Formula & System & Theory & Remark & Result \\
\hline
amorphous oxide with a metal composition of In:Ga:Zn = 2:1:3 & Zn atom (bonded to 4 O; 3.93 Å from the defect) at an O vacancy (charge 0; the missing O was bonded to 2 In and 2 Zn; nearest metals Zn at 1.4 Å, In at 1.8 Å, Zn at 1.9 Å, In at 2.5 Å and In at 3.5 Å) & DFT (r2SCAN) & not checked against measurements; a learned potential made the glass; with the core hole its sign may differ & initial-state Zn 1s binding-energy shift (relative to its element's mean in the defect-free film) 0.03 eV; initial-state Zn 1s binding-energy shift (relative to the same atom without the defect) -0.14 eV \\
amorphous Ga-Zn oxide (Ga:Zn = 1:2) & Zn atom (bonded to 4 O; 2.59 Å from the defect) at interstitial H (charge -1; as H on metal; nearest metals Zn at 1.7 Å, Zn at 1.7 Å, Zn at 2.6 Å, Ga at 2.7 Å and Zn at 2.7 Å) & DFT (r2SCAN) & not checked against measurements; a learned potential made the glass; usually not the lowest form at this charge; without the cell's charged background, about 0.2 eV higher per unit of positive charge; with the core hole its sign may differ & initial-state Zn 1s binding-energy shift (relative to its element's mean in the defect-free film) 0.27 eV; initial-state Zn 1s binding-energy shift (relative to the same atom without the defect) -0.09 eV \\
non-crystalline InGaZnO$_4$ formed by cooling at 3 kelvin per picosecond & Zn atom (neighbours O at 1.92, 1.93, 2.01 and 2.04 Å; nearest metal Ga at 2.83 Å), sample 6, generated by quenching, no defect introduced & DFT (r2SCAN) & not checked against measurements; a learned potential made the glass & initial-state Zn 1s binding-energy shift (relative to its element's mean in the defect-free film) -0.22 eV \\
amorphous Ga-Zn oxide (Ga:Zn = 1:5) & Zn atom (bonded to 4 O; to 5 O without the defect; 2.37 Å from the defect) at an O vacancy (charge +2; the missing O was bonded to 1 Ga and 3 Zn; nearest metals Zn at 2.3 Å, Zn at 2.4 Å, Zn at 2.5 Å, Ga at 3.1 Å and Zn at 3.4 Å) & DFT (r2SCAN) & not checked against measurements; a learned potential made the glass; includes a lasting rearrangement of the glass; without the cell's charged background, about 0.2 eV higher per unit of positive charge; with the core hole its sign may differ & initial-state Zn 1s binding-energy shift (relative to its element's mean in the defect-free film) 0.14 eV; initial-state Zn 1s binding-energy shift (relative to the same atom without the defect) 0.50 eV \\
amorphous In-Zn-O with In:Zn = 1:5 & Zn atom (bonded to 4 O; 2.23 Å from the defect) at interstitial H (charge +1; as a hydroxyl; nearest metals Zn at 2.2 Å, Zn at 2.4 Å, Zn at 2.6 Å, Zn at 2.7 Å and In at 2.8 Å) & DFT (r2SCAN) & not checked against measurements; a learned potential made the glass; without the cell's charged background, about 0.2 eV higher per unit of positive charge; with the core hole its sign may differ & initial-state Zn 1s binding-energy shift (relative to its element's mean in the defect-free film) -0.19 eV; initial-state Zn 1s binding-energy shift (relative to the same atom without the defect) 0.11 eV \\
amorphous oxide with a metal composition of In:Ga:Zn = 5:1:6 & Zn atom (bonded to 4 O; 3.15 Å from the defect) at an O vacancy with one H 3.2 Å away (charge -1; as H on metal; the missing O was bonded to 1 In, 1 Ga and 1 Zn; the metals nearest to the vacant site are In at 1.7 Å, In at 2.0 Å, In at 2.3 Å, Zn at 2.3 Å and Zn at 3.7 Å) & DFT (r2SCAN) & not checked against measurements; a learned potential made the glass; the structure isn't a minimum in HSE06; metals trap two of the electrons, and in HSE06 such forms are almost never as stable as charge +1; without the cell's charged background, about 0.2 eV higher per unit of positive charge; with the core hole its sign may differ & initial-state Zn 1s binding-energy shift (relative to its element's mean in the defect-free film) 0.42 eV; initial-state Zn 1s binding-energy shift (relative to the same atom without the defect) -0.01 eV \\
amorphous Ga-Zn oxide (Ga:Zn = 1:1) & Zn atom (bonded to 4 O; 3.61 Å from the defect) at an O vacancy (charge 0; the missing O was bonded to 3 Ga; nearest metals Ga at 1.5 Å, Ga at 1.9 Å, Ga at 2.1 Å, Zn at 3.2 Å and Zn at 3.6 Å) & DFT (r2SCAN) & not checked against measurements; a learned potential made the glass; includes a lasting rearrangement of the glass; with the core hole its sign may differ & initial-state Zn 1s binding-energy shift (relative to its element's mean in the defect-free film) -0.05 eV; initial-state Zn 1s binding-energy shift (relative to the same atom without the defect) -0.04 eV \\
amorphous In-Zn-O with In:Zn = 1:3 & Zn atom (neighbours O at 1.95, 1.98 and 2.05 Å; H at 1.70 Å; nearest metal In at 3.03 Å; 1.7 Å from the defect) at an O vacancy holding one H (charge -1; as H on metal; the missing O was bonded to 1 In and 3 Zn; nearest metals Zn at 1.5 Å, Zn at 1.9 Å, In at 2.2 Å, Zn at 2.7 Å and Zn at 2.9 Å) & DFT (r2SCAN) & not checked against measurements; a learned potential made the glass; it may ionize in a larger cell; metals trap two of the electrons, and in HSE06 such forms are almost never as stable as charge +1; without the cell's charged background, about 0.2 eV higher per unit of positive charge; with the core hole its sign may differ & initial-state Zn 1s binding-energy shift (relative to its element's mean in the defect-free film) 0.54 eV; initial-state Zn 1s binding-energy shift (relative to the same atom without the defect) -0.40 eV \\